PtIrSi (space group Pm) was studied in GGA-PBEsol, where its average distance from the Ir site to its first coordination shell equals 2.613 Å.
Nb3Ir3SnGeSi2 (space group Pm) was studied in r2SCAN meta-GGA, where its average distance from the Ir site to its first coordination shell equals 2.534 Å.